First-principles data

compound; symmetry; case; theory; remark; tungsten-183 isotropic HFCC [MHz]
monoclinic HfO2; P21/c; W on Hf's site next to Y on Hf's site, charge -1, spin 1, about C1 symmetry, nucleus: W with 7 O at 1.99 to 2.19 Å, part of the defect and with the most spin; PBEsol on HSE06 geometries; "transition-metal guests' couplings missed their lab check; much of the isotropic part may be the PAW potential's error; the PAW potential made test molecules' isotropic parts too large; the orbital term is left out, and may be large; the isotropic part lacks core polarization"; -109